Within r²SCAN on HSE06 geometries, a platinum-on-silicon substitution (PtSi) in 3C-SiC (3C polytype, charge +1, spin 1/2, about C1 symmetry, nucleus: Si with 4 C at 1.86 to 1.88 Å, 3.12 Å from the atom with the most spin) (remark: the isotropic part lacks core polarization) is found to have a ²⁹Si isotropic hyperfine coupling constant of 12.7 MHz and an axial component b of the ²⁹Si hyperfine tensor (A∥ = a + 2b) of 0.29 MHz.